Simulation summary

According to r2SCAN+U, O₈P₂Rb₂V in Pnma, no. 62 has a hole mass parallel to the c-axis of 7.2 m0 and a hole effective mass along b of 14 m0. At the r2SCAN+rVV10 level, Au₃Ba₂Bi₄Mg in P4̄m2, no. 115 shows a Drude plasma frequency of 3.58 eV, a root-mean-square Fermi velocity of 9.61 ×10⁵ m/s, an interconnect figure of merit ρλ of 40.6 ×10⁻¹⁶ Ω m², a lowest plasma frequency ωp of 0.72 eV, a maximum Drude plasma frequency of 4.36 eV and a ρλ product along the best axis of 27.9 ×10⁻¹⁶ Ω m². At the DFT-r2SCAN level, CoSCl in C2/m shows an Eg (r2SCAN, no SOC) of 1.10 eV. At the DFT-r2SCAN level, C₂TaTi in R3̄m, no. 166 shows a L* (CIELAB colour) of 63, an a* (CIELAB colour) of 2, a CIELAB yellow-blue coordinate b* of -8 and a C* of 8.